Task: estimate the rVV10 result for a neutral tin-on-sulfur antisite (SnS) (site 9 of 9) in S9 Se1 Sn4 Ti1 (P1, #1) (calculated in a cell of 30 atoms).
Answer: mean outward shift of the defect site's first shell of neighbours 0.229 Å and largest shift of a host atom 0.829 Å

Q: What does rev-vdW-DF2 give for Ir2 Pt1(0001) surface (P-3m1, #164) (thickness t = 6.7 Å)?
A: The work function is 5.7 eV.

Task: estimate the HISS result for C2 N2 Ti3 V1 (Cm, #8).
Answer: calculated band gap 0.0 eV

Q: What does HSE06 give for a gold atom occupying a copper lattice site (AuCu) in Cu1 Te4 Y5 (I4/m, #87) (on 1 of 4 sublattice sites)?
A: The density of states within about 0.4 eV of the Fermi level is 0.413 states/eV per atom.

In experiments on S3 Sc2 (Fddd), the band gap is 2.8 eV.
Q: What does OFR2 give for S3 Sc2 (R-3, #148)?
A: The calculated widest gap near the Fermi level is 1.605 eV and the calculated gap between filled and empty levels is 1.605 eV.

Task: estimate the PBEsol result for Ge2 La1 Ru2(100) surface (I4/mmm, #139) (thickness t = 8.5 Å).
Answer: calculated band gap 0.0 eV

Q: What does LDA give for Ag1 Co2 Ir1 (R-3m, #166)?
A: The density of states within about 0.4 eV of the Fermi level is 1.008 states/eV per atom, the spin polarisation near the Fermi level is -37.24 % and the largest spin moment on one atom is 1.674 μB.

Task: estimate the r2SCAN result for Ge substituting for Si in TaMn2Si (Fm-3m) (1 in 8).
Answer: substitution energy 0.9 eV

Task: estimate the rigid-ion Morse (force field) result for Ca1 O8 Sr3 Zn4 (Pm, #6).
Answer: transverse speed of sound in a polycrystal 2.836 km/s and elastic Debye temperature 396.2 K

Task: estimate the PBEsol result for In1 La1 Pd1 Pt1(11-20) surface (P-6m2, #187) (thickness t = 6.9 Å).
Answer: surface energy 1.2 J/m²

Q: What does r2SCAN+D3(BJ) give for a tellurium atom occupying a sulfur lattice site (TeS) (site 7 of 7) in Re1 S7 Se1 W3 (P3m1, #156) (on 1 of 21 sublattice sites)?
A: The lattice constant a is 3.182 Å, the lattice constant c is 25.31 Å, the mean distance from the doped site to its 3 nearest neighbours is 2.706 Å and the change in volume per atom is 2.014 %.

Task: estimate the PBEsol result for a neutral palladium-on-silicon antisite (PdSi) in Ge2 Ni2 Pd4 Si1 (Amm2, #38) (calculated in a cell of 36 atoms).
Answer: density of states within about 0.4 eV of the Fermi level 0.456 states/eV per atom

Task: estimate the r2SCAN result for a zirconium atom occupying a hafnium lattice site (ZrHf) in Ge1 Hf1 Y1 (P4/nmm, #129) (on 1 of 8 sublattice sites).
Answer: lattice constant a 4.176 Å, lattice constant c 7.869 Å, mean distance from the doped site to its 8 nearest neighbours 2.944 Å and change in volume per atom 0.255 %

Q: What does r2SCAN give for SiO2 (C2/m)?
A: The lattice constant a is 10.44 Å, the lattice constant b is 15.10 Å, the lattice constant c is 8.944 Å and the β of the conventional cell is 105.5 °.

Task: estimate the r2SCAN result for Mo1 O8 Sr4 V1 (Cmmm, #65).
Answer: lattice constant a 5.473 Å, lattice constant b 12.76 Å and lattice constant c 5.469 Å

Q: What does HSE06 give for Al2 S1 Se2(010) surface (Imm2, #44) (thickness t = 11.3 Å)?
A: The mean distance to the nearest neighbour is 2.258 Å, the distance between the film's outermost nuclei is 10.93 Å and the shortest distance between two atoms is 2.177 Å.

Q: What does LDA give for the (111) surface of PuRh3 (Pm-3m) (6.8 Å film)?
A: The surface energy is 2.2 J/m².

Q: What does r2SCAN give for F1 Sb1 Sr1 Zn1 (P4/nmm, #129)?
A: The lattice constant a is 4.297 Å and the lattice constant c is 9.460 Å.

Q: What does MS-B86bl give for a neutral indium vacancy (VIn) (site 3 of 3) in In8 Rh1 Sc2 (P4/mmm, #123) (calculated in a cell of 33 atoms)?
A: The density of states within about 0.4 eV of the Fermi level is 0.395 states/eV per atom.

Task: estimate the r2SCAN result for Na substituting for Ta in TaPd (P4/nmm) (1 in 16).
Answer: lattice constant a 3.279 Å, lattice constant c 6.111 Å, mean distance from the doped site to its 14 nearest neighbours 2.998 Å and change in volume per atom 0.229 %

Q: What does MS1 give for P1 Sc1 Sr1(100) surface (P4/nmm, #129) (thickness t = 4.2 Å)?
A: The calculated band gap is 0.0 eV.

Q: What does PBEsol give for a neutral tellurium vacancy (VTe) in Pb1 Te2 (Pa-3, #205) (24-atom host supercell, Pb-rich regime)?
A: The defect formation energy is 0.6 eV.

Task: estimate the HSE06 result for Al1 Ga1 N2 Ti4(11-20) surface (P-6m2, #187) (thickness t = 7.4 Å).
Answer: work function 3.2 eV

Task: estimate the LDA result for Ag1 S1 Tl1(010) surface (Pnma, #62) (thickness t = 6.5 Å).
Answer: electron affinity 4.3 eV